First-principles data

Q: What does r2SCAN with spin-orbit coupling give for Ca2OsH6 (space group Fm-3m)?
A: The spin-orbit split-off energy Δ_SO (r2SCAN) is 0.461 eV, the valence-band-edge spin splitting calculated with r²SCAN is 0.000 meV, the Rashba parameter at the VBM (r2SCAN) is 0.00 eV Å, the CBM spin splitting (r2SCAN) is 0.000 meV and the Rashba coupling strength α_R at the bottom of the conduction band in r2SCAN is 0.00 eV Å.

Q: What does r2SCAN with spin-orbit coupling give for HgIn2Se4 (space group I-42m)?
A: The spin-orbit split-off energy Δ_SO (r2SCAN) is 0.317 eV, the valence-band-edge spin splitting calculated with r²SCAN is 0.000 meV, the Rashba parameter at the VBM (r2SCAN) is 0.07 eV Å, the CBM spin splitting (r2SCAN) is 1 meV and the Rashba coupling strength α_R at the bottom of the conduction band in r2SCAN is 0.13 eV Å.